Within HSE06, an osmium interstitial defect in c-silicon (charge -1, spin 1/2, about D2d symmetry, nucleus: Si with 4 Si at 2.30 to 2.39 Å and 1 Os at 2.46 Å, 2.46 Å from the atom with the most spin, mean of 4 alike) is found to have a net spin within the atom's Voronoi cell of 0.076 electrons, a l = 0 projected spin population in the atom's PAW sphere of 0.002 electrons, a spin-up minus spin-down p occupation in the atom's PAW sphere of 0.031 electrons and a d-projected spin magnetization within the atom's PAW sphere of -0.001 electrons.